compound & symmetry & method & result \\
\hline
BaGeP2S6 & P21 & r2SCAN+rVV10 & density 3.18 g/cm³; energy above competing phases 29 meV/atom; cohesive energy 4.01 eV/atom \\
Co$_2$Mg$_3$O$_6$ & C2/m, No. 12 & r2SCAN meta-GGA & density 4.69 g/cm³; cohesive energy 5.06 eV/atom \\